tetragonal Ca₃HgTl (space group #107)
functional: DFT (r2SCAN)
density: 5.71 g/cm³
energy above competing phases: 30 meV/atom
cohesive energy: 2.24 eV/atom
states at Fermi level: 0.55 per eV per atom

MnAlSi (space group Fdd2)
functional: DFT (r2SCAN)
density: 4.93 g/cm³
energy above competing phases: 61 meV/atom
cohesive energy: 4.09 eV/atom

tetragonal Sr₂MnRuO₆ (space group #124)
functional: r²SCAN+U
density: 5.89 g/cm³
energy above competing phases: 23 meV/atom
states at Fermi level: 0.09 per eV per atom

cubic NaPtSb (space group #198)
functional: DFT (r2SCAN)
density: 7.26 g/cm³
cohesive energy: 3.57 eV/atom
states at Fermi level: 0.23 per eV per atom

tetragonal Li₅Mn₂SbP₂ (space group #139)
functional: r²SCAN+rVV10
density: 3.30 g/cm³
energy above competing phases: 30 meV/atom
cohesive energy: 3.21 eV/atom
states at Fermi level: 0.05 per eV per atom

ThMn2SiC (space group Cmcm)
functional: DFT (r2SCAN)
density: 8.08 g/cm³
energy above competing phases: -83 meV/atom
cohesive energy: 5.45 eV/atom
states at Fermi level: 0.12 per eV per atom

LiBe5H11 (space group C2221)
functional: DFT (r2SCAN)
density: 0.75 g/cm³
energy above competing phases: 15 meV/atom

mullite-type Bi₂Fe₄O₉
functional: r²SCAN+U
density: 6.36 g/cm³
observed: density 6.53 g/cm³

cubic Pb₂VF₆ (space group #225)
functional: DFT (r2SCAN)
density: 7.65 g/cm³
energy above competing phases: 181 meV/atom
cohesive energy: 4.30 eV/atom

rhombohedral Mg₄V₄B₆O₅ (space group #166)
functional: DFT-PBE
density: 4.45 g/cm³
energy above competing phases: 126 meV/atom
cohesive energy: 5.88 eV/atom
states at Fermi level: 0.39 per eV per atom

rhombohedral YCuOSe (space group #166)
functional: r²SCAN+rVV10
density: 6.20 g/cm³
energy above competing phases: 40 meV/atom
cohesive energy: 5.69 eV/atom

hexagonal W₇Os₃B₂C₆ (space group #187)
functional: DFT (r2SCAN)
density: 16.49 g/cm³
energy above competing phases: 10 meV/atom
cohesive energy: 7.86 eV/atom
states at Fermi level: 0.22 per eV per atom

monoclinic MgZnSbN₃ (space group #9)
functional: DFT (r2SCAN)
density: 5.31 g/cm³
cohesive energy: 3.60 eV/atom

orthorhombic Cs₂TlBiSb₂ (space group #31)
functional: r²SCAN+rVV10
density: 6.41 g/cm³
energy above competing phases: -18 meV/atom
cohesive energy: 2.45 eV/atom

Lu2W3O12 (space group P-4m2)
functional: DFT-PBE
density: 4.44 g/cm³
energy above competing phases: 121 meV/atom
cohesive energy: 6.74 eV/atom

hexagonal TiCr₂ (space group #191), NM calculation
functional: DFT (r2SCAN)
density: 6.45 g/cm³
cohesive energy: 3.35 eV/atom
states at Fermi level: 1.215 per eV per atom